## isolated system of one neutral helium atom and one neutral rhenium atom, lowest electronic state found, relative to the separate atoms
scalar-relativistic Hartree-Fock results
remark: not checked against measurements; lacks spin-orbit coupling, which matters here
interaction energy at a separation of 1.2 Å: 10.38 eV
interaction energy at a separation of 1.3 Å: 7.454 eV
interaction energy at a separation of 1.4 Å: 5.313 eV
interaction energy at a separation of 1.5 Å: 3.883 eV
interaction energy at a separation of 1.6 Å: 2.929 eV
interaction energy at a separation of 1.8 Å: 1.798 eV